DFT results

the [Pb(C₂O₄)₂]²⁻ anion in water (distorted pyramidal, with the ion at the apex, singlet, ligand bound by 4 carboxyl O; ligand, in any protonation state: oxalate) was studied in ωB97M-V/SMD//B3LYP-D4 with no outer waters, where its intrinsic atomic orbital (IAO) charge of the Pb atom equals 1.28 e and its mean intrinsic atomic orbital charge per oxalate ligand equals -1.64 e.